Simulation summary

CsNiC3N3S3 in P21/c | r²SCAN+rVV10 | calculated widest gap near the Fermi level: 1.742 eV | calculated gap between filled and empty levels: 1.742 eV